DFT results

barite-type strontium sulphate, valence-band holes
functional: r2SCAN with spin–orbit coupling
maximum S²σ/τ at room temperature: 12 ×10¹⁰ W/(m K² s)
maximum S²σ/τ at 600 K: 17 ×10¹⁰ W/(m K² s)
maximum S²σ/τ at 900 K: 18 ×10¹⁰ W/(m K² s)

F11Hf2Y (Ibam)
functional: r²SCAN
remark: without LO-TO splitting
highest-frequency Γ mode without LO–TO splitting: 676 1/cm